Calculated properties

- PbSe (100) [Fm3̄m]/HfO₂ (111) [Fm3̄m] heterojunction: r²SCAN+rVV10 with HSE06 band edges (remark: this method missed its lab check) CBM of PbSe relative to HfO₂ -2.47 eV
- monoclinic Ba₃NS [C2/c]: r²SCAN+rVV10 average volume per atom 34 Å³/atom
- monoclinic Co₂La₃Y₂ [C2/m]: r²SCAN + spin-orbit coupling Y orbital moment for magnetization along [0.29 0 1] -0.009 μ_B, Co orbital moment for magnetization along [0.29 0 1] 0.062 μ_B, orbital magnetic moment of yttrium with spins along the b axis -0.008 μ_B
- rhombohedral AgCrS₂ [R3m]: r²SCAN + spin-orbit coupling orbital moment per Cr atom (M ∥ c) -0.016 μ_B, mL(Cr) with spins along the a direction -0.020 μ_B
- tetragonal FeIr₆V [P4/mmm]: DFT (r2SCAN) asymmetry parameter of the electric field gradient at V 0.99, asymmetry parameter of the electric field gradient at Fe 0.01
- hexagonal CoZn₅ [P6̄2m]: r²SCAN + spin-orbit coupling MAE/V -0.21 MJ/m³, magnetocrystalline energy -0.10 meV per magnetic atom
- trigonal Co₃Sr₂ [P3̄m1]: r²SCAN + spin-orbit coupling orbital moment per Sr atom (M ∥ c) 0.000 μ_B, mL(Sr) with spins along the a direction -0.003 μ_B
- K2PdBr4 [P4/mmm], holes: HSE06 + spin-orbit coupling thermoelectric power at 300 K and a carrier density of 1e+18 cm⁻³ 690 μV/K, thermoelectric power at 300 K and a carrier density of 1e+19 cm⁻³ 492 μV/K, thermoelectric power at 300 K and a carrier density of 1e+20 cm⁻³ 296 μV/K, thermoelectric power at 300 K and a carrier density of 1e+21 cm⁻³ 117 μV/K
- tetragonal Cu₄LaRh₂ [I4/mmm]: r²SCAN + spin-orbit coupling magnetocrystalline energy -1.8 meV per magnetic atom
- monoclinic AgAu₃Y [P2₁/m]: DFT (r2SCAN) asymmetry parameter of the electric field gradient at Ag 0.23
- rhombohedral AuF₆Rb [R3̄], Mössbauer signal from 197Au nuclei: DFT (r2SCAN) Au quadrupole splitting 0.05 mm/s, Vzz at the Au nucleus 0.48 ×10²¹ V/m², asymmetry parameter of the electric field gradient at Au 0.00
- monoclinic Al₈AuRh₂ [C2/m], Mössbauer signal from 197Au nuclei: DFT (r2SCAN) Au quadrupole splitting 1.22 mm/s, Vzz at the Au nucleus 11.4 ×10²¹ V/m², asymmetry parameter of the electric field gradient at Au 0.13
- monoclinic C₃H₉HgI₃S [P2₁/c]: r²SCAN+rVV10 Vzz at the Hg nucleus 34.3 ×10²¹ V/m², asymmetry parameter of the electric field gradient at Hg 0.36, Hg quadrupolar coupling magnitude 321 MHz, highest zero-field quadrupole resonance frequency of the Hg nuclei 164 MHz
- hexagonal Ir₃Zn₄ [P6₃/m]: DFT (r2SCAN) Vzz at the Ir nucleus -2.42 ×10²¹ V/m², asymmetry parameter of the electric field gradient at Ir 0.29, Ir quadrupolar coupling magnitude 47.8 MHz, highest zero-field quadrupole resonance frequency of the Ir nuclei 24.3 MHz
- monoclinic C₂CsN₅ [C2/c], hole carriers: HSE06 + spin-orbit coupling (remark: The holes are so heavy that they may hop rather than move in bands, which the calculation assumes) thermoelectric power at 600 K and a carrier density of 1e+18 cm⁻³ 778 μV/K, thermoelectric power at 600 K and a carrier density of 1e+19 cm⁻³ 579 μV/K, thermoelectric power at 600 K and a carrier density of 1e+20 cm⁻³ 380 μV/K, thermoelectric power at 600 K and a carrier density of 1e+21 cm⁻³ 176 μV/K
- P63/mmc CuS(0001) on F-43m CdTe(110): r²SCAN+rVV10 with HSE06 band edges (remark: this method failed a lab check: a barrier's change between two metals on one substrate) n-SBH 0.83 eV, p-SBH 0.46 eV
- monoclinic Br₄Cl₃K₈ [C2/m]: r²SCAN+rVV10 NN K–Cl separation 3.16 angstrom, NN K–Br separation 3.21 angstrom
- monoclinic N₃Na₂U [C2/m]: r²SCAN shifted to the HSE06 gap + spin-orbit coupling direct absorption onset at α = 10 μm⁻¹ 1.07 eV, optical absorption coefficient for vertical transitions at a wavelength of 589 nm 15 per μm
- monoclinic K₂Pb₂SSe₂ [C2/m]: r²SCAN+rVV10 shifted to the HSE06 gap optical absorption coefficient for vertical transitions at a wavelength of 589 nm 4.0 per μm
- α-IrLi₂O₃: rVV10 average volume per atom 9 Å³/atom
- MgRh2IrO6 [R3]: DFT (r2SCAN) √⟨u²⟩ per Cartesian component for Mg at 0 K 0.048 angstrom, √⟨u²⟩ per Cartesian component for Rh at 0 K 0.029 angstrom, √⟨u²⟩ per Cartesian component for Ir at 0 K 0.024 angstrom, √⟨u²⟩ per Cartesian component for O at 0 K 0.049 angstrom
- orthorhombic AuCoCuLa₂ [Cmcm]: DFT (r2SCAN) highest zero-field quadrupole resonance frequency of the Co nuclei 2.40 MHz
- cubic Co₆SbY₁₂ [Im3̄]: DFT (r2SCAN) magnon bandwidth W 331 meV
- D022 GeMn₃: r²SCAN + spin-orbit coupling MAE/V 1.68 MJ/m³, magnetocrystalline energy 0.18 meV per magnetic atom, μ₀H_a 16 T, magnetic hardness parameter √(K/(μ₀M_s²)) 5.42, theoretical maximum energy product 14 kJ/m³ [measured: magnetic anisotropy constant 0.91 MJ/m³ (D0_22, 298 K)]